crystal & symmetry & case & theory & surface energy [J m⁻²] \\
\hline
CdHg$_{4}$STe$_{4}$ & Imm2, #44 & (100) slab, film thickness 9.0 Å & PET-OMat-S+D3(BJ) (machine-learned potential) & 0.28 \\
S$_{6}$Sc$_{5}$ & C2/m, #12 & (010) slab, film thickness 10.9 Å & PET-OMat-S (machine-learned potential) & 1.39 \\